Simulation summary

Compound	Symmetry	Functional	Density of states within about 0.2 eV of the Fermi level [states/eV per atom]	Shear modulus (Hill average) [GPa]	Young's modulus (Hill average) [GPa]	Poisson's ratio (Hill average)	Longitudinal speed of sound in a polycrystal [km/s]	Transverse speed of sound in a polycrystal [km/s]
La$_4$BiSbSe$_2$	P2/m, monoclinic	DFT (r2SCAN)	0.462	34.14	86.32	0.265	3.980	2.252